formula & space group & case & functional & result \\
\hline
orthorhombic Sn$_{7}$TiO$_{16}$ & #65 & - & r2SCAN & ΔE$_{f}$ -2.0 eV/atom \\
tetragonal Zr$_{2}$RhMnTe$_{2}$ & #115 & - & r2SCAN+rVV10 & G 68 GPa; elastic modulus 176 GPa \\
trigonal Pb$_{2}$CaTeO$_{6}$ & #147 & - & r2SCAN & ΔE$_{f}$ -1.5 eV/atom \\
monoclinic Tl$_{2}$Si$_{2}$O$_{7}$ & #12 & - & r2SCAN & total magnetic moment per atom 0.0 μ_B/atom \\
Ca2Sb2O7 & Imma & - & HSE06 & computed minimum direct band gap 4.16 eV; calculated density 5.19 g/cm³; signed distance to the hull of all other phases (positive above) -70 meV/atom \\
trigonal Ag$_{9}$Ti$_{4}$C$_{3}$ & #164 & - & r2SCAN & electrical resistivity at 300 K 9 μΩ cm \\
Ca2Pb3O8 & C2/m & - & r2SCAN & total magnetic moment per atom 0.0 μ_B/atom \\
cubic Zr$_{2}$SiN$_{4}$ & #227 & - & r2SCAN & G 142 GPa; elastic modulus 355 GPa \\
rhombohedral KSbTe$_{2}$ & #166 & - & r2SCAN+rVV10 & ΔE$_{f}$ -0.6 eV/atom \\
monoclinic Ga$_{4}$Au$_{3}$NaS$_{8}$ & #3 & - & r2SCANh & ΔE$_{f}$ -0.7 eV/atom \\
triclinic V$_{3}$Bi$_{5}$O$_{15}$ & #1 & - & r2SCAN+U & ΔE$_{f}$ -1.9 eV/atom \\
rhombohedral Co$_{3}$Cu$_{3}$S$_{8}$ & #166 & - & r2SCAN & total magnetic moment per atom 0.0 μ_B/atom \\
monoclinic Be$_{2}$GeO$_{4}$ & #14 & - & HSE06 & computed minimum direct band gap 6.62 eV \\
Cu3ScGa2O6 & P-3m1 & - & r2SCAN+U & mean atomic volume 12 Å^3/atom \\
orthorhombic LaP$_{3}$N$_{6}$ & #61 & - & r2SCAN & mean atomic volume 13 Å^3/atom \\
holmium iron nickel antimonide Ho$_7$FeNi$_8$Sb$_8$ & F$\bar{4}$3m, cubic & - & r2SCAN & mean atomic volume 20 Å^3/atom \\
Cu2BeSiSe4 & I-42m & - & r2SCAN's bands fitted to HSE06's (with spin-orbit coupling) & input bandgap (HSE06+SOC) 1.63 eV \\
trigonal SnAl$_{2}$ZnCaP$_{4}$ & #156 & temperature: 300 & Boltzmann equation in PET-MAD, on a structure that the potential relaxed and DFT didn't & coherence (tunnelling) conductivity normalised to total κ$_{L}$ at 300 K (BTE, MLIP force constants) 0.96 %; fraction of the scattering of heat-carrying phonons arising from four-phonon (4ph) processes at 300 K in a Boltzmann transport calculation with a machine learning interatomic potential (MLIP) 7.3 %; cutoff MFP giving half of the total lattice thermal conductivity at 300 K by the BTE with a machine-learned force field 51.0 nm; phonon thermal conductivity along a at 300 K from the BTE with MLIP force constants 15.79 W/(m·K); lattice contribution to the thermal conductivity along b at 300 K (Boltzmann transport, ML interatomic potential) 15.79 W/(m·K); κ$_{L}$,c(300 K) from MLIP + phonon BTE 4.42 W/(m·K) \\
tetragonal ZnY$_{2}$O$_{2}$ & #139 & - & r2SCAN & incompressibility 77 GPa \\
orthorhombic Ga$_{2}$Zn$_{3}$Te$_{4}$ & #25 & - & r2SCAN+rVV10 & mean atomic volume 28 Å^3/atom \\
cubic PtSiS & #198 & - & HSE06, on the structure from r2SCAN+rVV10, of the electrons alone, at long wavelengths & optical birefringence from the HSE06 hybrid functional 0.000; index of refraction calculated with HSE06 3.657 \\
(221) cubic IrNb$_{6}$Li surface & #200 & - & r2SCAN & work function φ 3.8 eV \\
monoclinic HfSc$_{2}$S$_{5}$ & #12 & temperature: 300 & Boltzmann equation in PET-MAD, on a structure that the potential relaxed and DFT didn't & coherence (tunnelling) conductivity normalised to total κ$_{L}$ at 300 K (BTE, MLIP force constants) 3.00 %; fraction of the scattering of heat-carrying phonons arising from four-phonon (4ph) processes at 300 K in a Boltzmann transport calculation with a machine learning interatomic potential (MLIP) 7.0 %; cutoff MFP giving half of the total lattice thermal conductivity at 300 K by the BTE with a machine-learned force field 51.8 nm; phonon thermal conductivity along a at 300 K from the BTE with MLIP force constants 3.15 W/(m·K); lattice contribution to the thermal conductivity along b at 300 K (Boltzmann transport, ML interatomic potential) 7.62 W/(m·K); κ$_{L}$,c(300 K) from MLIP + phonon BTE 4.84 W/(m·K) \\
tetragonal ZnCu$_{2}$O$_{2}$ & #139 & - & DD-r2SCANH with spin-orbit coupling & difference between the lowest direct and fundamental band gaps (E$_{dir}$ − E$_{g}$) in DD-r2SCANH 0.00 eV \\